compound & space group & case & method & remark & electron effective mass m* [mₑ] \\
\hline
C16 Cl8 N2 & P-1, no. 2 & - & optB86b-vdW & - & 3.72 \\
Cu1 S2 Y1 & C2/m, no. 12 & using the YCuSe2 cell parameters & PBEsol & doubtful & 1.19 \\
C6H6Br2N2O & P-1, no. 2 & using the C6H6I2N2O cell parameters & LDA & - & 2.93 \\
In1 N2 Sc1 & R-3m, no. 166 & - & PBEsol & - & 0.69 \\